First-principles data

[LAK on r2SCAN geometries] In-Ga-Zn oxide (amorphous, 1:2:1 metal atomic ratio), O atom (bonded to 1 In and 2 Ga at 1.83 to 2.19 Å), quenched, defect-free, sample ID 6 (remark: such values missed their lab check; a learned potential made the glass): NQCC C_Q for ¹⁷O = 5.41 MHz
[r2SCAN on HSE06 geometries] rutile titanium(IV) oxide in P42/mnm, osmium incorporated on the titanium sublattice, charge +3, spin 1/2, about D2h symmetry, nucleus: Os with 6 O at 1.84 to 1.88 Å, part of the defect and with the most spin: spin density integrated over the atom's Voronoi cell = 0.641 electrons
[PBEsol ΔSCF on r2SCAN+rVV10 geometries] hydroxyl-terminated hexagonal La2O3(0001) with a surface OH density of 10.0 nm⁻², surface O atom (bonded to H and 2 La; 0.1 Å above the adsorbate-free surface's top heavy atom) beside the adsorbed product of the step O-Zr(NEtMe)3* + H2O → O-Zr(NEtMe)2(OH)* + HNEtMe (earlier: Zr(NEtMe)4 binds at O-H and loses NEtMe as HNEtMe), θ = 0.83 nm⁻² (remark: its lab check passed, but had no case like this; one of several forms of this termination; the surface is metastable, as it has a lower form; the substrate's O line converged slowly; the product may have lower forms; a little less sure, as it converged slowly): O 1s BE shift from the substrate signal = 2.06 eV
[HSE06 ΔSCF on r2SCAN+rVV10 geometries] a-Al2O3 (7.2 OH/nm²), N atom (bonded to 2 C and Zr; one of 3 alike) of intact adsorbed Zr(NEtMe)4, θ = 0.45 nm⁻² (remark: not checked against measurements; one small patch, and a learned potential made the glass; the surface is metastable, as it has a lower form; at best metastable, as a reacted form is lower; a bond of the surface opens): shift in nitrogen 1s binding energy from that of nitrogen bonded to 2 C and Zr in gaseous tetrakis(ethylmethylamino)zirconium = 0.29 eV
[r2SCAN-D4//ωB97X-D3(BJ)] gas-phase dissociative ionization e⁻ + IrCp(CO)(thf) → IrCp(thf)⁺ + CO + 2 e⁻, thf: tetrahydrofuran (remark: not checked against measurements): thermodynamic threshold energy at 0 K = 8.41 eV
[r²SCAN] indium zinc oxide (amorphous, 2 In per 1 Zn), Zn atom (bonded to 4 O; 2.61 Å from the defect) at interstitial H (charge -1; as a hydroxyl; nearest metals In at 2.4 Å, In at 2.5 Å, Zn at 2.6 Å, In at 2.7 Å and In at 2.8 Å) (remark: not checked against measurements; a learned potential made the glass; it may ionize in a larger cell; metals trap two of the electrons, and in HSE06 such forms are almost never as stable as charge +1; includes a lasting rearrangement of the glass; without the cell's charged background, about 0.2 eV higher per unit of positive charge; with the core hole its sign may differ): Zn 1s XPS binding energy shift (initial-state approximation) referenced to the mean of all Zn sites in the defect-free film = -0.04 eV, defect-induced initial-state shift in the Zn 1s binding energy of the same atom = -0.13 eV
[r2SCAN on HSE06 geometries] tetragonal strontium titanium trioxide in I4/mcm, rhenium incorporated on the titanium sublattice, charge +2, spin 1/2, about C1 symmetry, nucleus: Sr with 12 O at 2.64 to 2.94 Å, 3.43 Å from the atom with the most spin (remark: some of the distortion may be the host's own; the isotropic part lacks core polarization): a_iso(⁸⁷Sr) = -0.87 MHz, ⁸⁷Sr anisotropic hyperfine coupling b (A∥ = a + 2b) = -0.12 MHz
[r²SCAN] polar orthorhombic (Pca21) Hf0.5Zr0.5O2 with Sr on 3.12% of the cation sites and compensating vacancies on 1.56% of the O sites, (111) layer under equibiaxial strain of -2%, one Zr16Hf15SrO63 special quasi-random cell, domain-wall-free switching with interchange of spacer and polar sublayers (remark: the same calculation in r2SCAN+rVV10 missed its lab check; real films switch at far lower fields): intrinsic switching field from the maximum slope of the energy path, forward = 9.9 MV/cm, Ec,int from the path's maximum slope, backward direction = 4.7 MV/cm